| crystal | space group | system | theory | remark | electron affinity [eV] |
|---|---|---|---|---|---|
| VNbO4 (vanadium niobium oxide) | #88 | (001) face, 12.6 Å thick | DFT-HSE06 | - | 3.92 |
| (11-20)-oriented ordered In0.5Ga0.5P0.5Sb0.5 surface | #156 | 4.2 Å thick | PBEsol+D3(BJ) | - | 3.90 |
| InB2P2As | P3m1 | (11-20) surface, 7.0 Å film | HISS | doubtful: this k-mesh is coarse for a metal | 4.22 |
| KLuO2 (potassium lutetium oxide) | #194 | (11-20) face, 5.0 Å thick | r2SCAN+D3(BJ)-ATM | - | 1.25 |
| (010)-oriented ordered Hg0.5Zn0.5S surface | #8 | 5.9 Å thick | GAM | - | 4.14 |
| (110)-oriented BaYNO surface | #29 | 10.9 Å thick | DFT-r2SCAN | - | 0.81 |
| BaCu2Te2 (barium copper telluride) | #62 | (010) face, 8.8 Å thick | DFT-PBEsol | - | 2.83 |
| BaSrBiAt | R3m | (11-20) surface, 7.5 Å film | DFT-PBEsol | - | 2.97 |
| Ba3RuN3 (barium ruthenium nitride) | #176 | (0001) face, 10.9 Å thick | r2SCAN+SOC | - | 2.26 |
| (100)-oriented Na3BrI2 surface | #71 | 11.0 Å thick | HSEsol | - | 2.16 |
| ordered Hf0.8Ti0.2S0.2Se1.8 | - | neutral Ti_Hf defect (site 2 of 4) in a sheet, supercell size: 30 atoms | DFT-PBEsol | - | 5.24 |
| ScAgP2Se6 | - | S substituting for Se in a sheet, 1 in 18 | TM | - | 4.01 |
| (001)-oriented magnesium metavanadate surface | #15 | 8.1 Å thick | DFT-PBEsol | - | 5.43 |
| MgBe2S3 | Cc | (010) surface, 10.9 Å film | DFT-HSE06 | - | 2.40 |
| CdAt2 | #166 | sheet, 4L | rVV10 | - | 4.66 |
| (010)-oriented beta-silver gallium oxide surface | - | 3.5 Å thick | DFT-HSE06 | - | 4.28 |
| LiBaGaP2 (lithium barium gallium phosphide) | #12 | (100) face, 10.8 Å thick | r2SCAN+D3(BJ)-ATM | - | 2.54 |
| LaScAl2O6 (lanthanum scandium aluminum oxide) | #44 | (100) face, 10.6 Å thick | DFT-PBEsol | doubtful: the cells may differ in a second way, such as a distortion that only some of them made, so their differences needn't come from the stated change | 2.12 |
| (010)-oriented ordered In0.2Ga0.8P0.2As0.8 surface | #44 | 8.1 Å thick | PBEsol+D3 | - | 3.92 |
| NaMoF6 | Fm-3m | (001) surface, 8.4 Å film | r2SCAN+rVV10 | - | 5.45 |
| Sr4PbSe5 (strontium lead selenide) | #87 | (100) face, 14.7 Å thick | HISS+SOC | - | 2.60 |
| (010)-oriented SrCoTeO5 surface | #15 | 9.4 Å thick | HISS | - | 2.78 |
| (110)-oriented chalcopyrite CuBSe2 surface | #122 | 5.6 Å thick | DFT-r2SCAN | - | 4.52 |
| KSrBr3 | Cmcm | (110) surface, 12.6 Å film | WC | - | 2.48 |